{"compound": "Ba3MgNb2O9", "space_group": "P-3m1", "system": "at 7.5 GPa", "method": "GLLB-SC", "hole effective mass mh* harmonically averaged over directions [m₀]": 1.340}
{"compound": "F6 Li1 Sc1 Tl2", "space_group": "Fm-3m", "system": "under an applied pressure of 6 GPa", "method": "LDA", "remark": "doubtful", "hole effective mass mh* harmonically averaged over directions [m₀]": 1.069}
{"compound": "Bi1 Ge1 S4 Sb1", "space_group": "R3m", "method": "LDA", "hole effective mass mh* harmonically averaged over directions [m₀]": 0.247}
{"compound": "Ba2SrHfTi2O9", "space_group": "Cmmm", "method": "PBE", "remark": "doubtful", "hole effective mass mh* harmonically averaged over directions [m₀]": 1.252}
{"compound": "H2 O6 Te1 Zr1", "space_group": "R-3", "system": "under an applied pressure of 4 GPa", "method": "PBE", "remark": "doubtful", "hole effective mass mh* harmonically averaged over directions [m₀]": 1.113}
{"compound": "SnGe3Se4", "space_group": "Pm", "method": "LDA", "hole effective mass mh* harmonically averaged over directions [m₀]": 0.356}
{"compound": "Ge1 In1 O7 Sc1 Si1", "space_group": "P1", "system": "-1.2% (001) biaxial strain", "method": "PBEsol", "hole effective mass mh* harmonically averaged over directions [m₀]": 1.937, "strain energy per atom [meV/atom]": 2.370, "mean in-plane stress σ∥ (positive = tensile) [GPa]": -2.566}
{"compound": "Al2 B1 N4 Sc1", "space_group": "P3m1", "method": "r2SCAN", "hole effective mass mh* harmonically averaged over directions [m₀]": 1.094}